With r²SCAN+SOC, we obtain for valence-band holes in CsCOF<sub>3</sub> in P2<sub>1</sub>/c (remark: The holes are so heavy that they may hop rather than move in bands, which the calculation assumes) a maximum PF/τ at 900 K of 1.8 ×10¹⁰ W/(m K² s).

Calculations on Pd<sub>9</sub>VNb<sub>2</sub> in P4/mmm with r²SCAN+SOC yield a V orbital moment for magnetization along the c axis of -0.008 μB and an orbital moment per V atom (M ∥ a) of -0.008 μB.

With r²SCAN+SOC, we obtain for Fe<sub>9</sub>Ti<sub>2</sub>Sc in R-3m a magneto-crystalline anisotropy energy density K<sub>MCA</sub> of -0.53 MJ/m³ and a magnetic anisotropy energy (MAE) of -0.048 meV per magnetic atom.

Calculations on CuCrO2 in R-3m with r²SCAN+SOC yield a m<sub>orb</sub>(Cr) for M ∥ [0.18 0.36 1] of -0.022 μB.

Calculations on nickel on the tin site (NiSn) in SnCdAg<sub>2</sub>SeS<sub>3</sub> in Cm with HSE06 yield a transition level ε(−/0) measured from the VBM of 0.16 eV, a transition level ε(−/0) measured down from the CBM of 0.96 eV, a transition level ε(2−/−) measured from the VBM of 0.91 eV and a transition level ε(2−/−) measured down from the CBM of 0.22 eV.

Calculations on OsCsCl<sub>6</sub> in R-3m with r²SCAN+rVV10 yield a size of the Os NMR quadrupolar coupling C<sub>Q</sub> of 24.1 MHz and a maximum osmium nuclear quadrupole resonance (NQR) frequency of 12.1 MHz.

Calculations on PtPd<sub>12</sub>Mn<sub>3</sub> in P4/mmm with r2SCAN yield an electric field gradient (EFG) V<sub>zz</sub> at platinum nuclei of -5.53 ×10²¹ V/m² and a η of the EFG at Pt of 0.00.

Calculations on In<sub>2</sub>MgLa<sub>2</sub> in P4/mbm with r2SCAN yield an electric field gradient (EFG) V<sub>zz</sub> at lanthanum nuclei of 7.41 ×10²¹ V/m², a η of the EFG at La of 0.35, a size of the La NMR quadrupolar coupling C<sub>Q</sub> of 36.9 MHz, a maximum lanthanum nuclear quadrupole resonance (NQR) frequency of 7.81 MHz, an electric field gradient (EFG) V<sub>zz</sub> at magnesium nuclei of 1.28 ×10²¹ V/m² and a η of the EFG at Mg of 0.00.